First-principles data

r²SCAN predicts that a Ga atom (bonded to 4 O; 3.11 Å from the defect) at an O vacancy (charge 0; the missing O was bonded to 2 In and 1 Ga; nearest metals In at 1.8 Å, In at 2.3 Å, Ga at 3.0 Å, Ga at 3.1 Å and Ga at 3.3 Å) in amorphous indium gallium oxide with an atomic In:Ga ratio of 1:1 (remark: such values missed their lab check; a learned potential made the glass; the sign means little, as η is near 1) has a nuclear quadrupole coupling constant C_Q of ⁷¹Ga of -12.4 MHz and an asymmetry parameter η of the electric field gradient tensor of 0.95.
r2SCAN+rVV10 gives a C atom (in C5H5; bonded to H and 2 C, and to Cu of the surface; one of 4 alike) of reacted MgCp2 (split into C5H5Mg (on Cu) and C5H5 (on Cu)) on bare (111)-oriented copper surface (coverage 1.14 per nm²) (remark: other products may be lower) a bond length d(C-H) of 1.08 Å, a C-C bond length (min) of 1.42 Å, a C-C bond length (max) of 1.44 Å, a d(C–Cu_surf) of 2.18 Å and a height h above the top non-H atom of the adsorbate-free slab of 2.2 Å.